| crystal | space group | system | theory | shortest Pt–Te bond length, q = -1 [Å] | displacement of Pt from the lattice site in charge state -1 [Å] | shortest Pt–Te bond length, q = -2 [Å] | displacement of Pt from the lattice site in charge state -2 [Å] |
|---|---|---|---|---|---|---|---|
| Mg3CdTe4 | P-43m | Pt on Mg's site, an ordered alloy | r2SCAN+rVV10 | 2.67 | 0.02 | 2.65 | 0.02 |